Simulation summary

When a free-standing (011) film of 4 cation layers cut from polar orthorhombic (Pca21) Hf0.5Zr0.5O2 (polar axis c, Hf and Zr in alternate planes, 1×2 cell, with 1 × (O²⁻ added on the positive face and O²⁻ taken off on the negative face) per 75 Å² cell, faces named by its polarization as cut) is calculated with r2SCAN+rVV10 (remark: not checked against measurements; the film left that phase as it relaxed, and what it became depends on the search), the mean nearest-neighbor cation–anion distance in cation layer 1 from the polarization's positive face is 2.087 Å, the mean nearest-neighbor cation–anion distance in cation layer 2 from the polarization's positive face is 2.121 Å, the mean nearest-neighbor cation–anion distance in cation layer 3 from the polarization's positive face is 2.113 Å and the mean nearest-neighbor cation–anion distance in cation layer 4 from the polarization's positive face is 2.063 Å. We ran r2SCAN+rVV10 on a free-standing (110) film of 16 cation layers cut from monoclinic (P21/c) ZrO2 (bare) (remark: not checked against measurements) and found that its ⟨d_bond⟩ in cation layer 1 from the surface (both faces averaged) is 2.079 Å, its ⟨d_bond⟩ in cation layer 2 from the surface (both faces averaged) is 2.137 Å, its ⟨d_bond⟩ in cation layer 3 from the surface (both faces averaged) is 2.135 Å, its ⟨d_bond⟩ in cation layer 4 from the surface (both faces averaged) is 2.141 Å, its ⟨d_bond⟩ in cation layer 5 from the surface (both faces averaged) is 2.142 Å and its ⟨d_bond⟩ in cation layer 6 from the surface (both faces averaged) is 2.143 Å. We ran r2SCAN+rVV10 on a Pbcn HfO2 (101) slab in vacuum (8 cation layers) (indexed with a = 4.9 Å, b = 5.7 Å, c = 5.2 Å, no adsorbates) (remark: not checked against measurements) and found that its ⟨d_bond⟩ in cation layer 1 from the surface (both faces averaged) is 2.080 Å, its ⟨d_bond⟩ in cation layer 2 from the surface (both faces averaged) is 2.097 Å, its ⟨d_bond⟩ in cation layer 3 from the surface (both faces averaged) is 2.072 Å and its ⟨d_bond⟩ in cation layer 4 from the surface (both faces averaged) is 2.079 Å.